{"formula": "CuO", "sg": "P42/mmc", "case": "+2.4% uniaxial strain along [001]", "xc": "LDA", "lowest optical phonon at the zone centre (negative if imaginary) [cm⁻¹]": 172.5}
{"formula": "hexagonal gallium(II) sulfide", "case": "-2.25% equibiaxial strain in (0001), other strain components zero", "xc": "PBE+D3(BJ)", "lowest optical phonon at the zone centre (negative if imaginary) [cm⁻¹]": 31.85}
{"formula": "Ga2AlAs3", "sg": "P3m1", "xc": "r2SCAN", "lowest optical phonon at the zone centre (negative if imaginary) [cm⁻¹]": 57.63}
{"formula": "zinc silicon nitride", "sg": "P3m1", "case": "(11-20) plane strained biaxially by +2%", "xc": "PBE", "lowest optical phonon at the zone centre (negative if imaginary) [cm⁻¹]": 163.8}
{"formula": "SnSi4C5", "sg": "P3m1", "xc": "PET-OMAD-S (machine-learned potential)", "lowest optical phonon at the zone centre (negative if imaginary) [cm⁻¹]": 98.98}
{"formula": "ordered Mg₀.₇₅Zn₀.₂₅S", "sg": "Pm-3m", "case": "at the lattice parameters of Mg₃ZnSe₄", "xc": "PBE", "lowest optical phonon at the zone centre (negative if imaginary) [cm⁻¹]": -127.2}
{"formula": "aluminum sulfide", "sg": "R-3c", "case": "(0001) plane strained biaxially by +3%", "xc": "PET-MAD-S 1.6 (machine-learned potential)", "lowest optical phonon at the zone centre (negative if imaginary) [cm⁻¹]": 161.8}
{"formula": "Hf₃Ti₂CrN₆", "sg": "Pm", "xc": "PET-OMat-S (machine-learned potential)", "lowest optical phonon at the zone centre (negative if imaginary) [cm⁻¹]": 98.33}